Simulation summary

LC-ωPBE-D3(BJ)/SMD//B3LYP-D4 with no outer waters predicts that the aqueous conversion of [Ta(C6H5O)(OH)4(H2O)] (octahedral, singlet, ligand bound by 1 phenolic O) to [Ta(C6H5O)(OH)4] (trigonal bipyramidal, singlet, ligand bound by 1 phenolic O) (balanced by liquid water; ligand, in any protonation state: phenolate) (remark: not checked against measurements) has a standard Gibbs free energy change at 25 °C of 16.2 kJ/mol.
ωB97M-V/SMD//B3LYP-D4 with no outer waters predicts that the aqueous conversion of [FeF3(OH)(H2O)2]⁻ (distorted octahedral, sextet) to [FeF3(OH)]⁻ (tetrahedral, sextet) (balanced by liquid water) (remark: not checked against measurements) has a standard Gibbs free energy change at 25 °C of -17.3 kJ/mol.
LC-ωPBE-D3(BJ)/SMD//B3LYP-D4 with no outer waters gives the aqueous conversion of [Co(C6H5O7)(H2O)3]⁻ (octahedral, quartet, ligand bound by 1 alcohol OH and 2 carboxyl O, protonated at coordinated alcohol O) to [Co(C6H5O7)(H2O)2]⁻ (trigonal bipyramidal, quartet, ligand bound by 1 alcohol OH and 2 carboxyl O, protonated at coordinated alcohol O) (balanced by liquid water; ligand, in any protonation state: citrate) (remark: not checked against measurements) a standard Gibbs free energy change at 25 °C of 12.3 kJ/mol.
PBE0-D3(BJ)/SMD//B3LYP-D4 with no outer waters predicts that the aqueous conversion of [Sn(OH)2(H2O)4]²⁺ (octahedral, singlet) to [Sn(OH)2(H2O)5]²⁺ (pentagonal bipyramidal, singlet) (balanced by liquid water) (remark: not checked against measurements) has a standard Gibbs free energy change at 25 °C of 15.4 kJ/mol.
r2SCAN-D4/SMD//B3LYP-D4 with no outer waters predicts that the aqueous conversion of [Mg(C2H6O7P2)(H2O)4] (octahedral, singlet, ligand bound by 2 phosphoryl O, protonated at alcohol O and phosphoryl O ×2) to [Mg(C2H6O7P2)(H2O)3] (octahedral, singlet, ligand bound by 1 alcohol OH and 2 phosphoryl O, protonated at coordinated alcohol O and phosphoryl O ×2) (balanced by liquid water; ligand, in any protonation state: 1-hydroxyethane-1,1-diphosphonate) (remark: not checked against measurements) has a standard Gibbs free energy change at 25 °C of 8.3 kJ/mol.
ωB97M-V/SMD//B3LYP-D4 with 12 explicit outer waters and a learned potential's vibrations predicts that the aqueous conversion of [Ce(NO3)(H2O)7]²⁺ (square antiprismatic, doublet, ligand bound by 1 O) to [Ce(NO3)(H2O)7]²⁺ (tricapped trigonal prismatic, doublet, ligand bound by 2 O) (ligand, in any protonation state: nitrate) (remark: not checked against measurements; unsure by about 10 kJ/mol) has a standard Gibbs free energy change at 25 °C of 2.0 kJ/mol.
LC-ωPBE-D3(BJ)/SMD//B3LYP-D4 with no outer waters gives the aqueous conversion of [Ni(C6H5O2)(H2O)4]⁺ (octahedral, triplet, ligand bound by 1 phenolic O and 1 phenolic OH, protonated at coordinated phenolic O) to [Ni(C6H5O2)(H2O)5]⁺ (octahedral, triplet, ligand bound by 1 phenolic O, protonated at phenolic O) (balanced by liquid water; ligand, in any protonation state: catecholate) (remark: not checked against measurements) a standard Gibbs free energy change at 25 °C of 21.1 kJ/mol.
r2SCAN-D4/SMD//B3LYP-D4 with no outer waters predicts that the aqueous-phase transformation of octahedral [CdCl2(H2O)4] into trigonal bipyramidal [CdCl2(H2O)3] (both singlets) (water in the balanced reaction taken as liquid) (remark: not checked against measurements) has a standard Gibbs free energy change at 25 °C of -4.1 kJ/mol.
LC-ωPBE-D3(BJ)/SMD//B3LYP-D4 with no outer waters gives the aqueous conversion of [Fe(C2H6O2)(H2O)4]³⁺ (octahedral, sextet, ligand bound by 2 alcohol OH, protonated at coordinated alcohol O ×2) to [Fe(C2H6O2)(H2O)5]³⁺ (octahedral, sextet, ligand bound by 1 alcohol OH, protonated at alcohol O and coordinated alcohol O) (balanced by liquid water; ligand, in any protonation state: ethylene glycol) (remark: not checked against measurements) a standard Gibbs free energy change at 25 °C of 5.3 kJ/mol.
PBE0-D3(BJ)/SMD//B3LYP-D4 with no outer waters predicts that the aqueous conversion of [Mg(C2H4O7P2)(H2O)4]²⁻ (octahedral, singlet, ligand bound by 2 phosphoryl O, protonated at alcohol O) to [Mg(C2H4O7P2)(H2O)3]²⁻ (square pyramidal, singlet, ligand bound by 2 phosphoryl O, protonated at alcohol O) (balanced by liquid water; ligand, in any protonation state: 1-hydroxyethane-1,1-diphosphonate) (remark: not checked against measurements) has a standard Gibbs free energy change at 25 °C of 6.6 kJ/mol.
LC-ωPBE-D3(BJ)/SMD//B3LYP-D4 with no outer waters predicts that the aqueous conversion of [NbOF3(OH)2]²⁻ (octahedral, singlet) to [NbO2F3]²⁻ (trigonal bipyramidal, singlet) (water in the balanced reaction taken as liquid) (remark: not checked against measurements) has a standard Gibbs free energy change at 25 °C of 8.4 kJ/mol.
LC-ωPBE-D3(BJ)/SMD//B3LYP-D4 with no outer waters predicts that the aqueous conversion of [Nb(SO4)(OH)3(H2O)2] (distorted octahedral, singlet, ligand bound by 1 sulfuryl O) to [NbO(SO4)(OH)(H2O)3] (octahedral, singlet, ligand bound by 1 sulfuryl O) (balanced by liquid water; ligand, in any protonation state: sulfate) (remark: not checked against measurements) has a standard Gibbs free energy change at 25 °C of 4.6 kJ/mol.
ωB97M-V/SMD//B3LYP-D4 with no outer waters gives the aqueous conversion of [WO2(H2PO4)(OH)(H2O)2] (distorted octahedral, singlet, ligand bound by 1 phosphoryl O, protonated at phosphoryl O ×2) to [WO(H2PO4)(OH)3(H2O)] (octahedral, singlet, ligand bound by 1 phosphoryl O, protonated at phosphoryl O ×2) (balanced by liquid water; ligand, in any protonation state: phosphate) (remark: not checked against measurements) a standard Gibbs free energy change at 25 °C of 9.4 kJ/mol.
r2SCAN-D4/SMD//B3LYP-D4 with no outer waters predicts that the aqueous-phase transformation of octahedral [TaF(OH)4(H2O)] into trigonal bipyramidal [TaF(OH)4] (both singlets) (water in the balanced reaction taken as liquid) (remark: not checked against measurements) has a standard Gibbs free energy change at 25 °C of 18.4 kJ/mol.
PBE0-D3(BJ)/SMD//B3LYP-D4 with no outer waters gives the aqueous conversion of [Hf(H3SiO4)(OH)(H2O)5]²⁺ (distorted pentagonal bipyramidal, singlet, ligand bound by 1 O, protonated at O ×3) to [Hf(H3SiO4)(OH)(H2O)6]²⁺ (dodecahedral, singlet, ligand bound by 1 O, protonated at O ×3) (balanced by liquid water; ligand, in any protonation state: silicate) (remark: not checked against measurements) a standard Gibbs free energy change at 25 °C of 16.2 kJ/mol.
r2SCAN-D4/SMD//B3LYP-D4 with no outer waters predicts that the aqueous conversion of [Ge(C3H4O3)(OH)2(H2O)] (trigonal bipyramidal, singlet, ligand bound by 1 alcohol O and 1 carboxyl O) to [Ge(C3H5O3)(OH)3] (tetrahedral, singlet, ligand bound by 1 alcohol O, protonated at carboxyl O) (balanced by liquid water; ligand, in any protonation state: L-lactate) (remark: not checked against measurements) has a standard Gibbs free energy change at 25 °C of 9.2 kJ/mol.
LC-ωPBE-D3(BJ)/SMD//B3LYP-D4 with no outer waters gives the aqueous conversion of [Ge(C2H4NO2)(OH)3(H2O)] (distorted octahedral, singlet, ligand bound by 1 amine N and 1 carboxyl O) to [Ge(C2H5NO2)(OH)4] (trigonal bipyramidal, singlet, ligand bound by 1 carboxyl O, protonated at amine N) (balanced by liquid water; ligand, in any protonation state: glycinate) (remark: not checked against measurements) a standard Gibbs free energy change at 25 °C of 3.9 kJ/mol.
LC-ωPBE-D3(BJ)/SMD//B3LYP-D4 with no outer waters predicts that the aqueous conversion of [Ce(C6H5O7)(H2O)6] (capped square antiprismatic, doublet, ligand bound by 1 alcohol OH and 2 carboxyl O, protonated at coordinated alcohol O) to [Ce(C6H5O7)(H2O)5] (dodecahedral, doublet, ligand bound by 3 carboxyl O, protonated at alcohol O) (balanced by liquid water; ligand, in any protonation state: citrate) (remark: not checked against measurements) has a standard Gibbs free energy change at 25 °C of -2.5 kJ/mol.
r2SCAN-D4/SMD//B3LYP-D4 with no outer waters predicts that the aqueous conversion of [Mn(OH)2(H2O)4]⁺ (octahedral, quintet) to [Mn(OH)2(H2O)3]⁺ (square pyramidal, quintet) (water in the balanced reaction taken as liquid) (remark: not checked against measurements) has a standard Gibbs free energy change at 25 °C of 5.8 kJ/mol.
r2SCAN-D4/SMD//B3LYP-D4 with no outer waters predicts that the aqueous conversion of [Ce(C2H3O2)(OH)(H2O)5]⁺ (distorted dodecahedral, doublet, ligand bound by 2 carboxyl O) to [Ce(C2H3O2)(OH)(H2O)4]⁺ (pentagonal bipyramidal, doublet, ligand bound by 2 carboxyl O) (balanced by liquid water; ligand, in any protonation state: acetate) (remark: not checked against measurements; Ce's f orbital was held fixed, which can move it by several kJ/mol) has a standard Gibbs free energy change at 25 °C of 4.5 kJ/mol.
r2SCAN-D4/SMD//B3LYP-D4 with no outer waters gives the aqueous conversion of [Co(C2H4NO2)(H2O)4]⁺ (octahedral, quartet, ligand bound by 1 amine N and 1 carboxyl O) to [Co(C2H4NO2)(H2O)3]⁺ (trigonal bipyramidal, quartet, ligand bound by 1 amine N and 1 carboxyl O) (balanced by liquid water; ligand, in any protonation state: glycinate) (remark: not checked against measurements) a standard Gibbs free energy change at 25 °C of 17.6 kJ/mol.
PBE0-D3(BJ)/SMD//B3LYP-D4 with no outer waters gives the aqueous conversion of [Zn(CH2N5)2(H2O)4] (octahedral, singlet, ligand bound by 2 ring N) to [Zn(CH2N5)2(H2O)3] (trigonal bipyramidal, singlet, ligand bound by 2 ring N) (balanced by liquid water; ligand, in any protonation state: 5-aminotetrazolate) (remark: not checked against measurements) a standard Gibbs free energy change at 25 °C of -6.7 kJ/mol.
ωB97M-V/SMD//B3LYP-D4 with no outer waters gives the aqueous conversion of [Cu(HO2)2(H2O)3] (square pyramidal, doublet, ligand bound by 2 O, protonated at O ×2) to [Cu(HO2)2(H2O)4] (octahedral, doublet, ligand bound by 2 O, protonated at O ×2) (balanced by liquid water; ligand, in any protonation state: peroxide) (remark: not checked against measurements) a standard Gibbs free energy change at 25 °C of 9.2 kJ/mol.
r2SCAN-D4/SMD//B3LYP-D4 with no outer waters predicts that the aqueous conversion of [Hg(C3H4N2)(H2O)5]²⁺ (distorted octahedral, singlet, ligand bound by 1 ring N, protonated at ring N) to [Hg(C3H4N2)(H2O)3]²⁺ (seesaw, singlet, ligand bound by 1 ring N, protonated at ring N) (balanced by liquid water; ligand, in any protonation state: pyrazole) (remark: not checked against measurements) has a standard Gibbs free energy change at 25 °C of 5.9 kJ/mol.